Within PBEsol, WPtAg (P4/nmm, No. 129) ((001) in-plane biaxial strain of +2.4%, no out-of-plane cell relaxation) is found to have a wavenumber of the lowest-lying optical phonon at the Brillouin zone centre (negative if imaginary) of 30.39 cm^-1. Cs2RbKF4 (P2/m, No. 10) was studied in optPBE-vdW, where its E_form equals -2.86 eV atom⁻¹. Within SevenNet-l3i5 (machine-learned potential), BaHN (I4mm) (remark: without LO-TO splitting) is found to have a highest-frequency Γ mode without LO–TO splitting of 2989 cm^-1. Within HSE06, Ca2Zn4B4ON (Cmmm, No. 65) (using the Ca2Co4B4ON cell parameters) is found to have a theoretical E_g of 0.00 eV. Within HSE06, NbVNi2 (Imma) is found to have a mean atomic volume of 13.0 Å³/atom. Within r2SCAN, La2NiCuGe2 (P-6m2, No. 187) is found to have a ρ_0 × λ (∥ c) of 315.5 10⁻¹⁶ Ω m². Pb3SiGe8 (P1, No. 1) was studied in r2SCAN, where its average distance between Si and its 4 nearest neighbours equals 2.443 Å. MgHgSeTe (P3m1, No. 156) was studied in TASK, where its reciprocal of the direction-averaged inverse hole effective mass equals 0.264 m_e.